Calculated properties

At the HSE06+D3 level, InSeI [Pnma] shows a magnetic moment per atom of 0.00 μ_B/atom. At the r2SCAN meta-GGA level, CuIr2Te4 [P2/m] shows a magnetic moment per atom of 0.00 μ_B/atom. According to r2SCAN meta-GGA, orthorhombic CsZnCl$_3$ [Immm, #71] has a magnetic moment per atom of 0.00 μ_B/atom. According to r2SCAN meta-GGA, IrPdBe2 [Fm-3m] has a magnetic moment per atom of 0.00 μ_B/atom. At the r2SCAN meta-GGA level, LiSc2Ga [Fm-3m] (remark: the magnetic order is undecided) shows a magnetic moment per atom of 0.09 μ_B/atom. At the r2SCAN+rVV10 level, monoclinic KNaLuF$_5$ [C2/m, #12] shows a magnetic moment per atom of 0.00 μ_B/atom. According to HSE06+D3, monoclinic SrCaSeS$_3$ [C2, #5] has a magnetic moment per atom of 0.00 μ_B/atom. According to r2SCAN+rVV10, Zr2B2S [P-6m2] has a magnetic moment per atom of 0.00 μ_B/atom. According to r2SCAN+rVV10, orthorhombic K$_3$Be$_4$(P$_3$O$_{10}$)(PO$_4$)$_2$ [P2$_1$2$_1$2, #18] has a magnetic moment per atom of 0.00 μ_B/atom. At the vdW-DF3-opt2 level, rhombohedral AgI$_2$Br$_2$ [R-3m, #166] shows a magnetic moment per atom of 0.00 μ_B/atom. According to r2SCAN+rVV10, rhombohedral ordered In$_{0.25}$Al$_{0.75}$Se [R3m, #160] has a magnetic moment per atom of 0.00 μ_B/atom. According to r2SCAN meta-GGA, cubic LiIr$_2$Al [Fm-3m, #225] has a magnetic moment per atom of 0.00 μ_B/atom. According to r2SCAN meta-GGA, tetragonal CaCdH [P4/nmm, #129] has a magnetic moment per atom of 0.00 μ_B/atom. According to r2SCAN+rVV10, rhombohedral K$_4$Cu$_3$Sn$_{20}$ [R3, #146] has a magnetic moment per atom of 0.00 μ_B/atom. At the r2SCAN meta-GGA level, orthorhombic V$_3$B$_3$C [Cmcm, #63] shows a magnetic moment per atom of 0.00 μ_B/atom. At the r2SCAN+rVV10 level, orthorhombic NaCaBiSeS$_2$ [Imm2, #44] shows a magnetic moment per atom of 0.00 μ_B/atom.